Simulation summary

DFT-r2SCAN gives Ti2V2Al (space group C2/m) a DOS at the Fermi level of 0.55 per eV per atom.
DFT-r2SCAN predicts that Mg2Ni21B6 (space group Fm-3m) has an average Bader volume of Mg of 5.1 Å³, an average Bader volume of Ni of 11.0 Å³ and an average Bader volume of B of 7.1 Å³.
r²SCAN+rVV10 gives Ag6Br5Cl (space group P3m1) an average Bader volume of Ag of 21.3 Å³, an average Bader volume of Br of 32.4 Å³ and an average Bader volume of Cl of 27.6 Å³.
DFT-r2SCAN gives SrScPt2Zn (space group I-4m2) a mean Bader charge on strontium atoms of 1.40 e, a mean Bader charge on scandium atoms of 1.58 e, a mean Bader charge on platinum atoms of -1.55 e and a mean Bader charge on zinc atoms of 0.13 e.